Simulation summary

[HSE06-D3(BJ)//r2SCAN+rVV10 with a CCSD(T) cluster correction] low-cristobalite SiO2(101) carrying 4.9 single silanol (≡Si–OH) sites per nm², etch step (*NH)SiF2(CH3) + HF(g) + H2O(g) → *NH2 + H2O(g) + SiF3(CH3)(g) (HF breaking the last Si-N back bond, with H2O as the proton's relay), cell area 1.63 nm² (remark: not checked against measurements): combined adsorption energy E_ads of both molecules in the pre-reaction complex (negative if favourable) = -1.21 eV, net energy change from isolated reactants to isolated products = -0.48 eV, final-state energy relative to the separated reactants (products still adsorbed) = -1.28 eV, ΔE_des for removal of both gas-phase products = 0.80 eV
[HSE06 hybrid DFT] monoclinic gallia, Fe_Ga–Li_Ga, lowest-energy structure taken separately for each charge (remark: the supercell may bias an open shell's anisotropy; not checked against measurements): lowest principal value of the defect elastic dipole, q = -1, Fermi energy at the valence-band maximum (expansion positive) = -2.8 eV, elastic dipole P_mid (intermediate eigenvalue, positive for outward expansion of the crystal), charge -1, EF = VBM = 0.8 eV, highest principal component of the elastic dipole tensor, P_max (charge state -1, Fermi level at the valence band maximum, positive for expansion of the host) = 2.4 eV
[GGA-PBEsol] ZnO:Ca (8.33 cat%), layered hexagonal structure with the layers fixed flat, epitaxially strained to the (0001) plane of the wurtzite phase at +1% biaxial strain, single Zn44Ca4O48 SQS (remark: not checked against measurements): energy referenced to the wurtzite film = 173.9 meV per formula unit
[PBEsol ΔSCF on r2SCAN+rVV10 geometries] CoSi2(111) without adsorbates, its outer trilayer consisting of one Co plane between two Si planes, surface Co atom (bonded to 7 Si, and to Cl of the adsorbate; 0.5 Å below the adsorbate-free surface's top heavy atom; one of 2 alike) beside intact adsorbed MoCl5, adsorption density 0.91 nm⁻² (remark: its lab check passed, but had no case like this; its calibration, in a metal, may not carry over; at best metastable, as a reacted form is lower): binding energy of the Co 2p3/2 photoemission line (zero at the Fermi level, calibrated using one measured line) = 778.33 eV
[r2SCAN with HSE06 band edges] rhombohedral BaTiO3 (R3m), Y on Ba's site, in the growth that favours it most, with chemical potentials relative to the elements of -2.45 eV for Y and -1.69 eV for Ba (remark: not checked against measurements): E_f(q = +1, EF = E_VBM) = -2.83 eV, formation energy (EF = Eg/2) = -0.85 eV
[r2SCAN-D4/SMD//B3LYP-D4] aqueous reaction SiF3-NHSi(NH2)3 + HF + H3O⁺ (Si–N cleavage, silicon nitride cluster model), 3 additional explicit water molecules, 1 M preassociated etchant, associative pathway (remark: this method missed its lab check): G(INT3, adduct) − G(separated reactants) at 25 °C = -89.6 kJ mol⁻¹, relative Gibbs energy of intermediate 4 (adduct, 25 °C, separated reactants taken as zero) = -84.6 kJ mol⁻¹, ΔG of TS5 (Si–N cleavage) vs. separated reactants at 25 °C = -70.7 kJ mol⁻¹, Gibbs free energy of the product complex relative to the separated reactants at 25 °C = -101.8 kJ mol⁻¹
[GGA-PBEsol] dicobalt silicide (Pnma), oxygen atoms inserted at random interstitial positions, 3.1 defects per 100 lattice sites, initialized ferromagnetically: density = 7.74 g/cm³, (V − V_perfect)/V_perfect at equal number of lattice sites (uncertainty ≥ 0.5 pp) = 2.6 %
[PBEsol on HSE06 geometries] amorphous SiO2 on amorphous InGaZnO4, C on O's site with added H (charge +7; 4.5 Å into the amorphous InGaZnO4 from the interface; nearest its centre are O at 1.2 Å, C at 1.8 Å and H at 1.8 Å) in a stack (remark: atoms' shifts narrowly missed their lab check; one small model of the interface; includes a wider rearrangement of the stack; an unsure alignment; atoms move off their sites): defect-induced initial-state O 1s core-level shift for one atom 4.3 Å from the defect center = 0.79 eV, defect-induced ΔEB(O 1s) (initial state, one atom 4.4 Å from the defect center, lower of 2 distinct values there) = -0.32 eV, initial-state O 1s BE shift due to the defect for the atom with the higher of 2 distinct values 4.4 Å from its center = 1.22 eV, defect-induced initial-state Ga 2p core-level shift for one atom 4.6 Å from the defect center = 0.73 eV, defect-induced initial-state O 1s core-level shift for one atom 4.7 Å from the defect center = 1.37 eV